Calculations on AlB2P2As (I-4m2) with DFT-PBEsol yield a formation energy of -0.17 eV/atom.
Calculations on AuCdAlS3 (#8) with r2SCAN+SOC yield a formation energy of -0.74 eV/atom.
With DFT-HSE06, we obtain for BaAu2Si2 (#139) a formation energy of -0.43 eV/atom.
With DFT-r2SCAN, we obtain for Y3AlIn2O9 (#9) a formation energy of -3.10 eV/atom.
With rev-vdW-DF2, we obtain for Hf2TiS6 (#12) (remark: doubtful: it includes the strain energy of another functional's geometry) a formation energy of -1.71 eV/atom.
With DFT-HSE06, we obtain for RuPt2Au (#123) (remark: doubtful: it includes the strain energy of another functional's geometry) a formation energy of 0.04 eV/atom.
Calculations on Ta2VCo2Ni (C2/m) with DFT-r2SCAN yield a formation energy of -0.19 eV/atom.
Calculations on LiN3 (#166) with PET-OMAD-S (machine-learned potential) yield a formation energy of -0.26 eV/atom. As measured, LiN3 (C2/m) has a formation enthalpy of 10.8 kJ/mol (298 K).
With rVV10, we obtain for MoSn2Se6 (#12) a formation energy of -0.28 eV/atom.
Calculations on Mg2Al (P63/mmc) with DFT-r2SCAN yield a formation energy of 0.05 eV/atom.
Calculations on Mg4IrAgGe2 (P-6m2) with DFT-r2SCAN yield a formation energy of -0.26 eV/atom.
With DFT-PBEsol, we obtain for Li2AcGaSe3S (Cm) a formation energy of -1.36 eV/atom.
Calculations on ordered SnS0.2Se0.4Te0.4 (#160) with DFT-r2SCAN yield a formation energy of -0.34 eV/atom.
Calculations on TaCu5Al4 (P4/mmm) with DFT-HSE06 yield a formation energy of -0.15 eV/atom.
Calculations on GaAl5NAs5 (#156) with DFT (LDA) yield a formation energy of -0.47 eV/atom.
Calculations on TaNi2As2 (P-3m1) with r2SCAN+rVV10 yield a formation energy of -0.33 eV/atom.
Calculations on FrLiHgS2 (#119) with r2SCAN+D3(BJ) yield a formation energy of -1.09 eV/atom.
Calculations on Hf2TaIr (#123) with optPBE-vdW yield a formation energy of -0.50 eV/atom.
With SevenNet-l3i5 (machine-learned potential), we obtain for Nb2Si (#140) a formation energy of -0.58 eV/atom.
Calculations on La2CoSn (#160) with RPA@r2SCAN yield a formation energy of -0.25 eV/atom.
With DFT (LDA), we obtain for BiAlF6 (#148) a formation energy of -3.15 eV/atom.
Calculations on LaAu5 (#216) with DFT (LDA) yield a formation energy of -0.50 eV/atom.
Calculations on Au2Ag2SnSb (R3m) with DFT-HSE06 yield a formation energy of 0.01 eV/atom.
With DFT-HSE06, we obtain for NiCu2 (#12) a formation energy of 0.10 eV/atom.
Calculations on ScNi2Si2 (I4/mmm) with vdW-DF2 yield a formation energy of -0.58 eV/atom.
Calculations on CaAg2Se2 (#164) with PBEsol+D3(BJ) yield a formation energy of -0.87 eV/atom.
Calculations on Hf2SnSb3 (P-4m2) with PET-OMAD-S (machine-learned potential) yield a formation energy of -0.43 eV/atom.
Calculations on ordered SnSe0.5S0.5 (#12) with r2SCAN+SOC (remark: doubtful: it includes the strain energy of another functional's geometry) yield a formation energy of -0.39 eV/atom.
With r2SCAN+D3(BJ), we obtain for Ga4Te5S (Cm) (remark: doubtful: it includes the strain energy of another functional's geometry) a formation energy of -0.45 eV/atom.
Calculations on CaCuAsN (P4/nmm) with PET-OMat-S (machine-learned potential) yield a formation energy of -0.49 eV/atom.
Calculations on Ba2Zn2O2SeTe (#156) with SevenNet-0 (machine-learned potential) yield a formation energy of -1.70 eV/atom.
Calculations on TiTaW2 (F-43m) with vdW-DF2 (remark: doubtful: it includes the strain energy of another functional's geometry) yield a formation energy of -0.01 eV/atom.